Computed values

## graphite (C) in P6$_3$/mmc, +1% biaxial strain in the (0001) plane
optB88-vdW results
energy relative to the unstrained cell: 6.341 meV/atom
mean in-plane stress, positive in tension: 11.29 GPa

## rock salt RbCl in Fm$\bar{3}$m, at 3 GPa
DFT-LDA results
calculated band gap: 5.2 eV
experiment: RbCl (rocksalt, Fm-3m) at ambient pressure: band gap = 8.2 eV (80 K, direct, Γ15(3/2)-Γ1 interband threshold, optical absorption)